Simulation summary

According to PBEsol, In<sub>3</sub>CuAg<sub>2</sub> (P3m1, No. 156) has an average volume per atom of 19.4 Å³/atom.